First-principles data

## a free-standing (110) film of 6 cation layers cut from rutile (P42/mnm) TiO2, 2×1 cell, bare, doped with 2 Sm for Ti and 1 O vacancy per 38 Å² cell, dopants in the middle layers
r2SCAN+rVV10 results
remark: not checked against measurements
mean effective coordination number of Sm: 7.0
mean bond length of Sm: 2.388 Å
mean Bader charge of Sm: 2.17 e
shortest distance from Sm to Sm: 3.72 Å
shortest distance from Sm to O vacancy: 3.22 Å
mean change in the bond vectors far from the dopants: 0.04 Å

## unsupported 6-cation-layer Hf₀.₅Zr₀.₅O₂ (101) slab cleaved from the tetragonal P42/nmc phase, orientation referred to a 3.6 × 3.6 × 5.2 Å cell, alternate Hf and Zr planes, clean slab, 2 Sm replacing Hf and 1 O vacancy per 45 Å² lateral cell, dopants at the surface cation layer
r2SCAN+rVV10 results
remark: not checked against measurements; the doped film is only metastable
mean effective coordination number of Sm: 6.6
mean bond length of Sm: 2.380 Å
mean Bader charge of Sm: 2.16 e
shortest distance from Sm to Sm: 3.54 Å
shortest distance from Sm to O vacancy: 4.08 Å
mean change in the bond vectors far from the dopants: 0.02 Å